DFT results

| Crystal | Symmetry | System | Method | Remark | net magnetization [Bohr magnetons per atom] |
|---|---|---|---|---|---|
| Mg2CdFeO4 | P4/mmm | at 10 GPa | DFT (PBE) | - | 0.37 |
| ZrTiCrN3 | P3m1, trigonal | - | DFT (PBE) | not the ground state | 0.34 |
| W3ReSe8 | P-6m2, hexagonal | - | PBE+D3(BJ) | - | 0.03 |
| LuFe6Ge3Si3 | P-6m2, hexagonal | under uniaxial strain of +0.8% in the [0001] direction | MS2 | - | 0.63 |